Al3InC2O2 (P3m1) was studied in DFT (PBE) (remark: doubtful: it includes the strain energy of another functional's geometry), where its energy of mixing from In2CO and Al2CO in the P3m1 structure equals 94.32 meV/atom.